{"compound": "Cl diffusion along the coincidence interface of Ru(0001) with Si-terminated 3C-SiC(111)", "system": "commensurate 4:3 interface supercell, rotated 30°, SiC strained 1.4%/1.4%", "method": "DFT-PBEsol", "remark": "the same calculation in r2SCAN missed its lab check; an idealized interface", "migration energy of the Cl–vacancy pair on Ru sites along [21̄1̄0] [eV]": 2.54, "migration energy of the Cl–vacancy pair on Ru sites along [011̄0] [eV]": 2.54, "barrier to chlorine migration by an interstitial or interstitialcy mechanism along [21̄1̄0] [eV]": 1.39, "barrier to chlorine migration by an interstitial or interstitialcy mechanism along [011̄0] [eV]": 1.39}